Simulation summary

monoclinic Zr5CN4 (space group #12), (100) in-plane biaxial strain of +3%
functional: r2SCAN meta-GGA
density of states within about 0.2 eV of the Fermi energy: 0.285 states/eV per atom
elastic strain energy: 33.29 meV atom⁻¹
mean in-plane stress (negative in compression): 14.10 GPa

tetragonal NbSnBa2O6 (space group #123)
functional: DFT (PBE)
remark: doubtful
density of states within about 0.2 eV of the Fermi energy: 0.071 states/eV per atom

ε-NbN (space group P63/mmc)
functional: revPBE
density of states within about 0.2 eV of the Fermi energy: 0.642 states/eV per atom

trigonal Ti3Se2Te4 (space group #156)
functional: PBE+D3(BJ)
density of states within about 0.2 eV of the Fermi energy: 0.444 states/eV per atom

hexagonal ZrBaTe3 (space group #194)
functional: r²SCAN+SOC
density of states within about 0.2 eV of the Fermi energy: 0.315 states/eV per atom

hexagonal SiC (space group #187)
functional: r²SCAN+rVV10
density of states within about 0.2 eV of the Fermi energy: 0.263 states/eV per atom
average Fermi velocity: 11.40 10⁵ m/s

MoCoSi (space group P-62m), +1.5% uniaxial strain along [11-20]
functional: DFT-LDA
density of states within about 0.2 eV of the Fermi energy: 1.135 states/eV per atom

tetragonal BiPt2AgO4 (space group #139)
functional: DFT (PBEsol)
density of states within about 0.2 eV of the Fermi energy: 0.990 states/eV per atom

cubic CdMg2 (space group #225)
functional: DFT (PBE)
density of states within about 0.2 eV of the Fermi energy: 0.480 states/eV per atom
average Fermi velocity: 9.628 10⁵ m/s

ZrMoCu6 (space group Pmm2)
functional: DFT (PBE)
density of states within about 0.2 eV of the Fermi energy: 0.427 states/eV per atom

cubic In2Cd (space group #225)
functional: DFT (PBEsol)
density of states within about 0.2 eV of the Fermi energy: 0.396 states/eV per atom

Zn3Sb2 (space group Pn-3m)
functional: DFT (PBE)
remark: doubtful
density of states within about 0.2 eV of the Fermi energy: 0.260 states/eV per atom